First-principles data

crystal	theory	remark	substitution energy of Mo for Ru relative to bulk Mo and bulk Ru [eV]	segregation energy relative to the equivalent site 4.2 Å below the surface (negative if this site is favored) [eV]
Mo in place of one Ru atom 2.1 Å below the Al/Ru-terminated RuAl(110) surface	r2SCAN+rVV10 on rescaled rev-vdW-DF2 geometries	the same calculation in rev-vdW-DF2 missed its lab check on pure metals; the slab may have a lower magnetic state	0.23	-0.90